DFT results

Formula & Space group & Method & Result \\
\hline
La$_{3}$AgAl$_{3}$Sn$_{2}$ & P-62m & r²SCAN & ħω_p (intraband, unscreened) 2.81 eV; minimum principal-axis bare plasma energy ħω_p,min 2.38 eV; energy of the lowest plasmon mode 12.73 eV; solar-weighted absorptance of an optically thick sample 43 %; visible light transmission (VLT) through a 10 nm film 20 %; hyperbolic bandwidth 0.00 eV \\
HoErY2N4 & P2/m & r²SCAN & ΔH$_{f}$ -2.01 eV/atom \\
BaAgAsS$_{3}$ & C2/m & r2SCAN+rVV10 & distance to the convex hull 61 meV/atom; cohesive energy 3.89 eV/atom; ρ$_{calc}$ 4.63 g cm⁻³ \\
AgHfO(PO$_{4}$) & C2/c & r²SCAN & P–O nearest-neighbor distance 1.54 Å; Hf–O nearest-neighbor distance 2.01 Å; Ag–O nearest-neighbor distance 2.20 Å \\
C$_{7}$H$_{8}$O$_{2}$ & P2$_{1}$/c & r2SCAN+rVV10 shifted to the HSE06 gap & static refractive index n(0) 1.64; optical permittivity ε$_{opt}$ 2.70; optical constant n at 589 nm 1.66; optical birefringence (λ → ∞) 0.130; double refraction for 589 nm light 0.139; ν$_{d}$ 58 \\
Pt$_{4}$Si & I4/m & r²SCAN & imaginary dielectric function ε$_{2}$ (interband only) at 3 eV 10; imaginary dielectric function ε$_{2}$ (interband only) at 5 eV 8.5 \\
Tl$_{2}$CuMnS$_{4}$ & Fddd & r²SCAN & ΔH$_{f}$ -0.50 eV/atom \\
La$_{4}$BiAs$_{2}$Se & P2/m & r2SCAN+rVV10 & DOS(E$_{F}$) 0.30 per eV per atom \\